Computed values

Task: estimate the r2SCAN result for a (01-12)-oriented Co3Te8 surface (space group #148).
Answer: E_surf 0.4 J/m²